compound, space group, method, lowest zone-center optical phonon frequency (negative if imaginary) [cm⁻¹]
ordered Ga1.5Al1.5SbN2, Cm, PET-OMat-S (machine-learned potential), 94.01
NiMnFe2, P4/mmm, MACE-MPA-0 (machine-learned potential), 58.62